a free-standing (001) film of 6 cation layers cut from polar orthorhombic (Pca21) ZrO2, polar axis c, 1×2 cell, with 2 × (OH⁻ added on the positive face and H⁺ added on the negative face), doped with 1 Ca for Zr and 1 O vacancy per 53 Å² cell, dopants in the outermost cation layer at the polarization's positive face by PBEsol on r²SCAN+rVV10 geometries (remark: not checked against measurements; the doped film is only metastable) => incorporation energy per Ca dopant from rocksalt CaO, with monoclinic ZrO2 as by-product -0.552 eV per Ca